First-principles data

monoclinic BaNCSCl (010) surface (P2₁/m, No. 11), slab thickness = 9.1 Å by r2SCAN -> ionisation energy 5.91 eV
monoclinic Fe₂InSb (P2₁, No. 4) by PBEsol -> N(E) within ~0.2 eV of EF 1.070 states/eV per atom, spin polarization near EF -55.09 %, largest local spin magnetic moment μ_spin 1.802 μB
4H-SiC (101̄0) surface, 10.7 Å layer with hydrogen surface passivation by PBEsol -> electron affinity 2.51 eV
trigonal MgSn₂Br₆ (101̄0) surface (P3̄1m, No. 162), slab thickness = 18.2 Å by HSE06@PBE -> electron affinity 3.55 eV
rhombohedral BiSbSeTe₂ (R3m, No. 160), two-dimensional crystal, 3-layer stack by PBE+D3(BJ) (remark: doubtful) -> electron affinity 4.44 eV
monoclinic CdBiO₂Br (010) surface (P2₁/m, No. 11), slab thickness = 6.3 Å by PBEsol -> mean NN distance 2.223 Å, slab thickness d between the centres of the outermost atoms 4.708 Å, closest atom–atom distance 2.098 Å
Ga3P2As (P3m1), (11-20) surface, 7.8 Å film by PBEsol -> ionisation energy 5.21 eV
monoclinic ordered GeS₀.₂Se₀.₄Te₀.₄ (010) surface (Cm, No. 8), slab thickness = 6.0 Å by LDA (remark: doubtful: it includes the strain energy of another functional's geometry) -> surface energy 0.60 J/m²
orthorhombic ordered Sn₀.₅Ge₀.₅O₂ (010) surface (Cmmm, No. 65), slab thickness = 13.1 Å by HSE06@PBE -> calculated bandgap energy 2.51 eV
rhombohedral Hf₃W₃Sb₂ (R32, No. 155) by PBE -> N(E) within ~0.4 eV of EF 0.560 states/eV per atom
CuAu-ordered In₀.₅Ga₀.₅P, substitutional Pb impurity at the In site, on 1 of 8 sublattice sites by MACE-MPA-0 (machine-learned potential) -> substitution energy 1.41 eV
Sn₄Pb₃GeSe₈, two-dimensional crystal by PBE -> alloy formation energy referenced to the corresponding SnGeSe₂ and SnPbSe₂ sheets 0.335 meV per atom
Y2AlSi2 (Immm), (100) surface, 6.1 Å film by PBE -> N(E) within ~0.2 eV of EF 0.738 states/eV per atom
monoclinic TiSnS₄ (C2/m, No. 12), two-dimensional crystal, 1L by PBE+D3(BJ) -> ionisation energy 6.31 eV
MoRuGe2 (P21), (100) surface, 9.8 Å film by r2SCAN (remark: doubtful: it includes the strain energy of another functional's geometry) -> surface energy 2.07 J/m²
tetragonal ordered Mg₀.₇₅Cd₀.₁₂₅Zn₀.₁₂₅O (P4/mmm, No. 123), substitutional As impurity at the O site (next to 6 Mg), on 1 of 16 sublattice sites by PBE+D3(BJ) -> calculated width of the largest electronic gap close to EF 1.022 eV, calculated HOMO-LUMO energy gap ΔEHL 0.000 eV